According to rMS-RPBEl, Hf2AuCu (P4/mmm, No. 123) has a formation enthalpy of -0.33 eV/atom.
According to PBEsol, CaBr4 (P-1, No. 2) has a formation enthalpy of -1.40 eV/atom.
According to PBEsol, Zr2Cd (P63/mmc, No. 194) has a formation enthalpy of -0.04 eV/atom.
According to SevenNet-l3i5 (machine-learned potential), ordered Sc0.2In0.6Al0.2N (R3m, No. 160) has a formation enthalpy of -0.50 eV/atom.
At the WC level, HfZrGe2As2 (P4mm) shows a formation enthalpy of -0.77 eV/atom.
At the HSE06+D3(BJ) level, ReMo2S4SeTe (Cm, No. 8) (remark: doubtful: it includes the strain energy of another functional's geometry) shows a formation enthalpy of -0.66 eV/atom.
At the PBEsol level, NbPtGa (F-43m, No. 216) shows a formation enthalpy of -0.61 eV/atom.
According to rVV10, ordered PtTeS0.25Se0.75 (Cm, No. 8) has a formation enthalpy of -0.34 eV/atom.